Calculated properties

scalar-relativistic ωB97M-V run on neutral Br atom interacting with a neutral In atom in vacuum, lowest potential curve found, separated-atom asymptote set to zero (remark: not checked against measurements) finished: V(r = 2.2 Å) = -3.248 eV
G0W0 from r2SCAN + r2SCAN relaxation energies run on sinoite (N₂OSi₂), Cu substituting for Si (Cu_Si) (remark: less sure for a partly filled d or f shell; an unsure finite-size correction; the host's gap may be too narrow; not converged with the cell's size; not checked against measurements) finished: (3-/2-) CTL above the VBM = 6.58 eV
r2SCAN+rVV10//rev-vdW-DF2 run on CH₃CH* + O* → CH₂CH* + OH* step on the (111) surface of Mo (remark: not checked against measurements) finished: reaction energy at infinite separation of the adsorbed species = 0.09 eV
r²SCAN run on LiO₃Ta [R3c, No. 161], LiNbO₃-type, uniaxial compression along [0001], other stress components relaxed (remark: past the first instability in r2SCAN) finished: true stress in compression at 26% strain = 58.4 GPa, true stress in compression at 28% strain = 61.6 GPa, true stress in compression at 28.5% strain = 61.9 GPa, true stress in compression at 29% strain = 62.7 GPa, true stress in compression at 29.5% strain = 63.3 GPa, true stress in compression at 30% strain = 64.6 GPa
ωB97X-D3(BJ) run on the reactant complex of the gas-phase insertion WCl5 + SiH2 → W(SiH2Cl)Cl4, doublet finished: scissile W–Cl bond distance = 2.46 Å, Mayer bond order of the W–Cl bond broken in the reaction = 0.56, tungsten–silicon distance for the bond that the reaction forms = 3.08 Å, Mayer bond order of the new W–Si bond made by the reaction = 0.26, silicon–chlorine distance for the bond that the reaction forms = 2.25 Å, Mayer bond order of the new Si–Cl bond made by the reaction = 0.74
r2SCAN-D4//ωB97X-D3(BJ) run on gas-phase dissociation SiF3(NEtMe) → SiF3 + NEtMe (remark: not checked against measurements) finished: dissociation energy at 0 K = 4.15 eV
r2SCAN+rVV10 run on bare CoSi2(111), ending in a Si-Co-Si trilayer, surface Si atom (bonded to 3 Co and 2 Si, and to O of the adsorbate; 0.1 Å below the adsorbate-free surface's top heavy atom) beside intact adsorbed OH, coverage 0.91 per nm² finished: shortest Si-Co bond distance = 2.21 Å, longest Si–Co bond = 2.36 Å, shortest Si–Si bond length = 2.55 Å, longest Si–Si bond length = 2.61 Å, Si(surface)-O(adsorbate) bond distance = 1.71 Å
a collision-limit estimate on ωB97M-V//PBE0-D3(BJ) with Lindemann falloff run on gas-phase reaction MoOF → MoF + O (remark: not checked against measurements) finished: log k upper limit (base 10, k in s⁻¹) at 300 °C and 100 Pa N₂ = -45.8
rev-vdW-DF2 run on the reaction HCN* → CH* + N* on Si-terminated hexagonal MoSi2(10-11) (remark: a much lower path may exist) finished: length of the breaking C-N bond in the transition state = 1.92 Å, magnitude of the TS imaginary frequency with the slab atoms held fixed = 291 cm^-1, Q_ads^TS (Bader, net) = -2.32 e, ΔZPE‡ (forward) = -0.09 eV
r²SCAN run on 4H-SiC [P63mc], N migration by the vacancy mechanism, path: the lowest for long-range travel within one plane, on C's site, paired with a vacancy of C, charge -1 (remark: a rival form or path lies close; not checked against measurements) finished: migration barrier at a hydrostatic volumetric strain of -1.5% = 3.912 eV, migration barrier at a hydrostatic volumetric strain of +1.5% = 3.751 eV, activation energy for migration under -2% biaxial strain in the (001) plane = 4.341 eV, activation energy for migration under +2% biaxial strain in the (001) plane = 3.187 eV, migration energy at -1% strain under uniaxial stress along [100], most favorable orientation = 3.973 eV, migration energy at +1% strain under uniaxial stress along [100], most favorable orientation = 3.749 eV
r2SCAN ΔSCF on r2SCAN+rVV10 geometries run on clean RuAl(110), surface Al atom (bonded to 6 Ru and 4 Al, and to Cl and P of the adsorbate; level with the adsorbate-free surface's top heavy atom; one of 2 alike) beside reacted PCl3 (split into P (on Al and Ru) and 3 × Cl (on Al and Ru)), coverage = 1.00/nm2 (remark: its lab check passed, but had no case like this; other products may be lower) finished: Al 2p3/2 chemical shift referenced to the substrate's own Al 2p3/2 line = 1.12 eV, initial-state contribution to the substrate-referenced aluminum 2p3/2 binding-energy shift = 1.11 eV, Al 2p3/2 XPS shift due to final-state effects, measured from the substrate's own peak = 0.01 eV
r2SCAN ΔSCF on r2SCAN+rVV10 geometries run on bare wurtzite ZnO(10-10), C atom (in C4H12HfN2; bonded to 3 H and N; C-N 1.47 Å; one of 3 alike) of the adsorbed product of the step Hf(NMe2)3* → Hf(NMe2)2* + NMe2* (earlier: Hf(NMe2)4 dissociates at its bond to NMe2), coverage 0.75 per nm² (remark: its lab check passed, but had no case like this; the product may have lower forms) finished: C 1s core-electron binding energy (CEBE) from the adsorbate-free substrate's vacuum level on a scale anchored to one measured line = 290.66 eV
PBEsol + Boltzmann transport with a constant mean free path run on Hf₂Hg [I4/mmm, No. 139], r2SCAN-optimized geometry (remark: the same calculation in r2SCAN missed its lab check; the lattice has imaginary phonons at 295 K in one or more functionals; the mean Hall coefficient's sign depends on the scattering that is assumed) finished: ordinary Hall coefficient for B ∥ a and ωcτ ≪ 1 at 295 K (RH < 0 for electrons) = 0.841 ×10⁻¹⁰ m³/C, weak-field ordinary Hall constant at 295 K for a c-axis field (positive if hole-like) = -1.00 ×10⁻¹⁰ m³/C, direction-averaged ordinary low-field Hall coefficient RH at 295 K (negative for electrons) = 0.227 ×10⁻¹⁰ m³/C
LAK on r2SCAN geometries run on amorphous In-Ga-Zn oxide (In:Ga:Zn = 2:3:1), O atom (neighbours Ga at 1.90 Å (which has 4 O), Ga at 1.93 Å (3 O), Zn at 2.12 Å (5 O), In at 2.48 Å (6 O); 2.84 Å from the defect) at an O vacancy (charge +1; the missing O was bonded to 1 In and 2 Ga; nearest metals Ga at 1.7 Å, In at 2.1 Å, Ga at 2.6 Å, Ga at 2.6 Å and Ga at 3.4 Å) (remark: a learned potential made the glass; this form is never the stable one in HSE06) finished: integrated s spin density within the atom's PAW sphere = 0.009 electrons, spin-up minus spin-down p occupancy of the atom's PAW sphere = 0.075 electrons
r²SCAN run on N on O's site in amorphous In-Ga oxide (In:Ga = 2:1), at an O site originally bonded to Ga at 1.86 Å, Ga at 1.94 Å, In at 2.26 Å (remark: a learned potential made the glass; not checked against measurements, and a related check on crystals missed; one site in one model) finished: (-/+) CTL above the VBM = 1.02 eV
HSE06 on r2SCAN geometries run on non-crystalline InGaZnO₄, Ga atom (neighbours O at 1.82, 1.85, 1.89 and 1.95 Å; nearest metal Ga at 3.03 Å; 2.82 Å from the defect) at interstitial H (charge 0; as H on metal; nearest metals Zn at 1.7 Å, Ga at 2.2 Å, Zn at 2.8 Å, Ga at 2.8 Å and Ga at 3.0 Å) (remark: a learned potential made the glass; this method's Ga and In couplings were 30 to 70% too small in two measured radicals; the isotropic part lacks core polarization; this form is never the stable one in HSE06) finished: ⁶⁹Ga isotropic hyperfine coupling constant = -44.9 MHz, ⁶⁹Ga principal HFCC (smallest in magnitude) = -43.0 MHz, principal ⁶⁹Ga HFCC (middle in magnitude) = -45.6 MHz, principal value of A(⁶⁹Ga) with the largest magnitude = -46.1 MHz
HSE run on α-quartz O₂Si, vanadium substituting for Si, charge 0, spin 1/2, about C2 symmetry, nucleus: O with 2 Si at 1.61 to 1.62 Å, 3.55 Å from the atom with the most spin, mean of 2 alike finished: ¹⁷O A_iso = -0.84 MHz, electron–nuclear dipolar coupling constant T for ¹⁷O (A∥ = A_iso + 2T) = -0.29 MHz, nuclear quadrupole coupling constant of ¹⁷O = -5.47 MHz, asymmetry of the EFG tensor = 0.17, spin density integrated over the atom's Voronoi cell = 0.000 electrons
PBEsol on r2SCAN geometries run on InP [F-43m], Tl on In's site at the antiphase boundary on (110), after sliding sideways from the ideal structure, charge 0 (remark: not checked against measurements) finished: E_seg at the site nearest the fault plane, negative for binding = -0.250 eV
r2SCAN+rVV10 run on clean SrO-terminated (001) surface of tetragonal SrTiO₃, etch step *OH + *OH → *O + H2O(g) (H2O forming from OH and a neighbouring OH; once the site has reacted with 2 HCl), periodic surface cell, 1.21 nm² in area (remark: not checked against measurements; the initial surface may have a lower form) finished: reaction energy including product desorption = 1.54 eV
RPBE + Boltzmann transport run on AlC₂Ta₃ MAX phase (remark: the same calculation in r2SCAN missed its lab check) finished: ρph along the a axis at 295 K = 24.6 μΩ cm, phonon-limited electrical resistivity along c at 295 K = 37.0 μΩ cm, phonon-limited electrical resistivity at 295 K, averaged over directions = 27.7 μΩ cm
r²SCAN run on amorphous In-Ga-Zn-O (In:Ga:Zn = 1:3:2), Ga atom (bonded to 4 O at 1.87 to 1.96 Å), quenched, defect-free, sample ID 2 (remark: such values missed their lab check; a learned potential made the glass; the sign means little, as η is near 1) finished: ⁷¹Ga quadrupolar coupling constant C_Q = -16.2 MHz, asymmetry ηQ of the quadrupole coupling tensor = 0.93
LAK on r2SCAN geometries run on SiGe (F-43m) with Sb replacing 3.7% of the Ge atoms (8.7×10²⁰ cm⁻³), atomically ordered alloy, neutral dopants on a regular lattice, r2SCAN cell of the dopant-free crystal, SOC off (remark: not checked against measurements) finished: impurity scattering potential for electrons (rms matrix element times cell volume) at q = 1.07 Å⁻¹ and 0.12 eV from the conduction band edge = 21 eV Å³
r2SCAN+rVV10 run on glassy Hf₂Si₂O₅N₂, reaction Si-N + NH3 → Si-NH2 + H-N of one molecule with one Si-N bond, cleavage of one typical 1.7 Å bond between the attacked Si (bonded to 2 O, 2 N) and N (bonded to 3 Si, at 122° and 123° to the cleaved bond) (remark: this method missed its lab check on reaction energies; a learned potential made the glass; other bonds change too; the search is unsure in glasses with a metal; the attacked bond doesn't fully break) finished: Gibbs free energy of reaction at 25 °C with each gas at 1 bar = 1.40 eV, Gibbs free energy of reaction at 400 °C with each gas at 1 bar = 2.04 eV, Gibbs free energy of reaction at 900 °C with each gas at 1 bar = 2.85 eV
transition-state theory on r2SCAN+rVV10 run on amorphous Al2O3 with 7.2 OH per nm², reaction O-H* + SiH3(nBu) → O-SiH2(nBu)* + H2 (SiH3(nBu) = butylsilane), 1.11 nm² cell, gas at 10 Pa (remark: this method missed its lab check on sticking probabilities; a higher saddle may lie on the way; includes a surface proton's move; one patch of a glass that a learned potential made; the slab has a lower form) finished: Arrhenius activation energy for reaction from the adsorbed state (250 °C) = 0.69 eV, log10 of the prefactor of the reaction from the adsorbed state in s⁻¹ at 250 °C = 11.0, log10 of the rate constant from the adsorbed state in s⁻¹ at 250 °C = 4.4
transition-state theory on optB88-vdW//r2SCAN+rVV10 run on bare C54-phase TiSi₂(001), tricarbonyl(trimethylenemethane)ruthenium adsorbed on a full inhibitor layer of butylphosphonic acid (bound by BuPO3H2 → PC4H10O3* + H*; 3.8 per nm²), less one molecule per cell,, 1.57 nm² of surface per supercell (remark: not checked against measurements; the slab has a lower form; with estimated vibrations) finished: Ea(molecular desorption, 250 °C) in the Arrhenius rate law = 0.79 eV, lg(k_des/s⁻¹), molecular desorption, T = 150 °C = 8.1, lg(k_des/s⁻¹), molecular desorption, T = 250 °C = 9.9, lg(k_des/s⁻¹), molecular desorption, T = 350 °C = 11.1
r²SCAN run on substitutional N on the O site in amorphous In-Zn-O (In:Zn = 2:1), oxygen position formerly bound to four indium atoms at 2.13, 2.17, 2.18 and 2.24 Å, Fermi level at the bottom of the conduction band, relative to half a molecule each of N₂ and O₂ (remark: a learned potential made the glass; not checked against measurements, and a related check on crystals missed; a single hole may be bound too weakly; one site in one model) finished: formation energy at charge 0 = 4.81 eV
LDA on r2SCAN+rVV10 geometries run on short-circuited Au(111)/Hf₀.₅Zr₀.₅O₂(111)/Au(111) capacitor with the film in the ferroelectric Pca2_1 phase, thickness = 6 cation planes, ordered alloy configuration, misfit strain applied to the fcc Au electrodes, abrupt interfaces and a single domain assumed, polarization w.r.t. nonpolar cubic fluorite (remark: the same calculation in r2SCAN+rVV10 missed its lab check; the electrode is strained by up to 7.2%; an electrode reconstructed; includes any change in the interface's bonding) finished: change in electron Schottky barrier height on polarization reversal (P away from minus toward the electrode) = 0.33 eV
r2SCAN+rVV10 on rescaled rev-vdW-DF2 geometries run on inward hopping of H at the Si termination of tetragonal WSi₂(112), H areal density 1.2 nm⁻², from the energetically preferred site in the top 2.15 Å to that 2.15–4.3 Å below the surface (remark: not checked against measurements) finished: zero-point-exclusive overall barrier height = 0.40 eV
ωB97X-D3(BJ) run on gaseous CF3O, name: trifluoromethoxy radical finished: Hirshfeld spin population on the C atom = 0.04, Hirshfeld spin population on the O atom = 0.88
r²SCAN run on AsGa [F4̄3m, No. 216], pulled along [111] under a steady isostatic pressure of 4 GPa, otherwise free to deform, stress and strain zeroed after pressurization finished: interatomic distance of the most elongated Ga-As neighbor pair at 12.5% strain in tension = 2.642 Å, interatomic distance of the most elongated Ga-As neighbor pair at 15% strain in tension = 2.713 Å, interatomic distance of the most elongated Ga-As neighbor pair at 17.5% strain in tension = 2.798 Å, interatomic distance of the most elongated Ga-As neighbor pair at 20% strain in tension = 2.896 Å, interatomic distance of the most elongated Ga-As neighbor pair at 22.5% strain in tension = 3.016 Å
r²SCAN run on a-In-Ga-O (cation ratio In:Ga = 1:1), O atom (bonded to 3 In; to 4 In without the defect; 3.74 Å from the defect) at interstitial H (charge +1; as a hydroxyl; nearest metals In at 2.7 Å, In at 2.7 Å, In at 2.9 Å, Ga at 2.9 Å and In at 3.0 Å) (remark: such values missed their lab check; a learned potential made the glass) finished: ¹⁷O C_Q = 2.43 MHz, asymmetry ηQ of the quadrupole coupling tensor = 0.29
r2SCAN+rVV10//rev-vdW-DF2 run on Ta(N(CH3)2)5(NH) adsorbed on N-terminated ε-TaN(10-11) (remark: the same calculation in rev-vdW-DF2 missed its lab check) finished: ΔE_form (ref. Ta(s), CH₄(g), NH₃(g), H₂(g)) = 5.39 eV